## AuBe5-type UPt5
r²SCAN-L results
net spin moment: 0.12 μB per atom